Calculated properties

Formula & Space group & Case & Method & Remark & Result \\
\hline
Ru2IrO5 & Pmn21 & - & r²SCAN & - & E$_{f}$ -0.78 eV per atom \\
LiBe$_{4}$H$_{5}$(BH$_{4}$)$_{4}$ & I$\bar{4}$, tetragonal & - & r²SCAN & - & E$_{f}$ -0.12 eV per atom \\
Ru2Cu4Si & Cmc21 & - & r²SCAN & the magnetic order is undecided & maximum local magnetic moment 0.80 μB; magnetisation μ$_{0M}$ 0.00 T; absolute spin polarisation at the Fermi level 0.00 %; ferromagnetic stabilization energy relative to the lowest competing magnetic order -3 meV per magnetic atom \\
YRuSiO$_{6}$ & P$\bar{3}$1c, trigonal & - & r²SCAN & - & shear modulus 87 GPa; elastic modulus (E) 225 GPa \\
HgGeTe & P3m1, trigonal & - & r²SCAN+rVV10 & - & magnetic moment per atom 0.00 μB per atom \\
Sr$_{3}$IrO$_{5}$ & P4/mbm, tetragonal & - & r²SCAN & - & E$_{f}$ -2.35 eV per atom \\
CuSi$_{2}$O$_{5}$ & P2/m, monoclinic & - & r²SCAN+U+rVV10 & - & E$_{f}$ -2.46 eV per atom \\
LuCoC & P42/mmc & - & PBEsol & - & calculated bandgap 0.00 eV \\
HoCr$_{2}$O$_{5}$ & P2$_{1}$/c, monoclinic & - & a search for other structures (r²SCAN+U, from learned potentials' guesses) & - & ΔE from this crystal to the lowest-energy alternative found by structure search 23 meV per atom \\
Mg$_{2}$V$_{3}$S$_{5}$ & P$\bar{3}$m1, trigonal & - & r²SCAN & - & incompressibility 91 GPa \\
V2RuAg & P4/nmm & - & r²SCAN & - & ρ$_{calc}$ 9.05 g cm⁻³; decomposition energy ΔE$_{d}$ (compound minus competing phases) 20 meV per atom; atomisation energy per atom 4.89 eV per atom; total DOS at the Fermi energy 0.58 per eV per atom \\
TiSnSi & Cmcm, orthorhombic & - & r²SCAN & - & calculated bandgap 0.00 eV \\
ScTiMn$_{2}$Ge$_{2}$ & P$\bar{6}$2m, hexagonal & - & r²SCAN & - & maximum local magnetic moment 3.50 μB; magnetisation μ$_{0M}$ 0.72 T; absolute spin polarisation at the Fermi level 17 %; ferromagnetic stabilization energy relative to the lowest competing magnetic order 38 meV per magnetic atom \\
CoRh2 & Pnma & - & r²SCAN & - & magnetic moment per atom 1.06 μB per atom \\
HfTiFe$_{3}$Ga & R3m, rhombohedral & j: 0.41, double counting: fixed, bands: r2scan, kelvin: 600 & r²SCAN+DMFT at 600 K with J = 0.41 eV and a fixed double counting, paramagnetic & - & PM-state E$_{gap}$ (DMFT) 0.0 eV; DMFT long-time local moment along one axis in the paramagnetic state, maximum over sites 0.59 μB; max. local √⟨m_z²⟩ (DMFT) 1.71 μB \\
SiB$_{3}$N$_{4}$ & R$\bar{3}$m, rhombohedral & - & r²SCAN & - & ρ$_{calc}$ 2.40 g cm⁻³; decomposition energy ΔE$_{d}$ (compound minus competing phases) 150 meV per atom; atomisation energy per atom 6.46 eV per atom \\
FeGeS2 & P21/m & - & r²SCAN+rVV10 & - & maximum local magnetic moment 2.98 μB; magnetisation μ$_{0M}$ 0.00 T; ferromagnetic stabilization energy relative to the lowest competing magnetic order -100 meV per magnetic atom \\
SrCa$_{3}$Ti$_{3}$VN$_{8}$ & P2$_{1}$/m, monoclinic & double counting: following, bands: r2scan, kelvin: 600 & r²SCAN+DMFT at 600 K, paramagnetic & - & PM-state E$_{gap}$ (DMFT) 0.0 eV; DMFT long-time local moment along one axis in the paramagnetic state, maximum over sites 0.63 μB; max. local √⟨m_z²⟩ (DMFT) 1.66 μB \\
Ga$_{2}$SiS$_{5}$ & P4$_{2}$/m, tetragonal & - & r²SCAN+rVV10 & - & atomic volume 21.6 A^3/atom \\
Sr2In3N2 & Cmcm & - & r²SCAN & - & E$_{f}$ -0.49 eV per atom \\
LiBe$_{4}$P$_{3}$ & R$\bar{3}$m, rhombohedral & - & diffusion Monte Carlo on cohesion (with LDA's fixed nodes, against r²SCAN) & - & change in cohesive energy on going from DFT to diffusion QMC -0.24 eV per atom \\
CaMnIrO$_{6}$ & P$\bar{3}$1c, trigonal & - & HSE06 & - & calculated bandgap 1.82 eV \\
V$_{2}$Mn$_{6}$Ru$_{16}$CuAl$_{6}$Si & Fm$\bar{3}$m, cubic & - & r²SCAN & - & atomic volume 13.1 A^3/atom \\
LiNO3 & P6322 & - & r²SCAN & - & shear modulus 15 GPa; elastic modulus (E) 41 GPa \\